Compound  Space group  Functional  Result
CaLiN  #131  r2SCAN meta-GGA  hole mass in the heaviest direction 1.29 mₑ; holes' distance to the next band at their edge 0.12 eV; electrons' least distance to the next band, among the states near their edge 1.21 eV; holes' least distance to the next band, among the states near their edge 0.04 eV
SrPtAl2  Cmcm  r2SCAN meta-GGA  magnetic moment 0.00 μB per atom
CsHfO6Re  #74  r2SCAN meta-GGA  formation energy -2.49 eV per atom
AlFe4  #166  r2SCAN meta-GGA  volume 12.0 Å³ per atom